{"compound": "Mg3BN3", "space_group": "No. 123", "system": "-1% (001) biaxial strain", "method": "r²SCAN", "calculated bandgap energy [eV]": 0.73}
{"compound": "Bi2O2S", "space_group": "No. 58", "system": "at 4 GPa", "method": "r²SCAN", "volume per atom [Å^3/atom]": 17.0}
{"compound": "Mo3S2Se2Te2", "space_group": "No. 156", "method": "r²SCAN+rVV10", "volume per atom [Å^3/atom]": 21.3}
{"compound": "HgPb2Sn3Te6", "space_group": "C2/m", "method": "r²SCAN", "heat of formation [eV/atom]": -0.30}
{"compound": "Hf2Sc2O7", "space_group": "No. 227", "method": "r²SCAN", "remark": "without LO-TO splitting", "highest optical phonon frequency at Γ [cm-1]": 827}
{"compound": "NiTi2B2", "space_group": "No. 65", "method": "HSE06", "DOS within ~0.2 eV of EF [states/eV per atom]": 0.460}
{"compound": "TiZr", "space_group": "No. 187", "system": "1/1 superlattice", "method": "r²SCAN", "ρ × λ parallel to the c axis [10⁻¹⁶ Ω m²]": 13.57}
{"compound": "GaAlPBi", "space_group": "No. 156", "system": "cell parameters taken from GaAlPSb", "method": "GGA-PBEsol", "DOS within ~0.2 eV of EF [states/eV per atom]": 0.164, "average Fermi velocity [10⁵ m/s]": 3.409}